Simulation summary

| Compound | Space group | System | Method | Result |
|---|---|---|---|---|
| Ca3Nb4O12F2 | R-3m | - | a calculation of effective masses (r²SCAN on HSE06's structure, without spin-orbit coupling) | splitting between the spin-up and spin-down conduction band minima 0.00 eV; splitting between the lowest and next conduction bands at the conduction band minimum 0.00 eV; minimum energy spacing between the highest and second-highest valence bands near the band edge 0.02 eV; lowest hole effective mass in any crystal direction 1.57 m_0; splitting between the spin-up and spin-down valence band maxima 0.00 eV; VB1–VB2 splitting at the VBM 0.41 eV |
| Ba3Sn2(0 0 1) surface | P4/mbm | - | r²SCAN+rVV10 | electron work function 2.39 eV |
| NdZnSbO | P4/nmm | element: Zn | r²SCAN, harmonic | r2SCAN frequency of the lowest optical mode at Γ (negative values denote imaginary frequencies) 54 cm-1; r2SCAN maximum zone-center phonon frequency without the nonanalytic correction 441 cm-1; lowest cell-doubling phonon frequency (r2SCAN, negative if imaginary) 20 cm-1; wavenumber of the largest imaginary mode at the r²SCAN level (written as negative, 0 if absent) 0 cm-1; ω_max (r2SCAN) 515 cm-1; r²SCAN mean phonon frequency 184 cm-1 |
| K2HfO3 | P63/mcm | - | r²SCAN | calculated density 5.58 g cm⁻³; formation energy with respect to competing phases -25 meV atom⁻¹; cohesion energy 5.49 eV/atom |
| thortveitite-type cadmium pyrovanadate | - | - | r²SCAN | formation energy -2.17 eV/atom |
| Ca2ZnN2 | I4/mmm | - | r²SCAN | calculated density 3.61 g cm⁻³; formation energy with respect to competing phases -120 meV atom⁻¹; cohesion energy 3.91 eV/atom |
| Tm4S3 | R-3m | - | r²SCAN+rVV10 | volume 21.5 A^3/atom |
| chalcopyrite MgSnP2 | - | - | HSE | theoretical direct band gap 2.10 eV |